{"compound": "Zn2AlInN2O2", "space_group": "No. 7", "method": "GGA-PBEsol", "hole effective mass mh* harmonically averaged over directions [mₑ]": 0.505, "median energy of optical transitions [eV]": 6.404, "mixing energy relative to ZnAlNO and ZnInNO in the Pca21 structure [meV/atom]": 28.87}